Computed values

With r2SCAN ΔSCF on r2SCAN+rVV10 geometries, we obtain for a Cl atom (in Cl2Zr; bonded to Zr; one of 2 alike) of the adsorbed product of the step O-H* + O-ZrCl3* → (O)2ZrCl2* + HCl (earlier: ZrCl4 binds at O-H and loses Cl as HCl) on OH-terminated amorphous SiO2 (4.1 OH nm⁻²) (coverage 0.69 × 10¹⁴ cm⁻²) (remark: its lab check passed, but had no case like this; one small patch, and a learned potential made the glass; the surface is metastable, as it has a lower form; the product may have lower forms) a BE(Cl 2p3/2) relative to E_vac of the surface prior to adsorption (single-line experimental calibration) of 205.19 eV.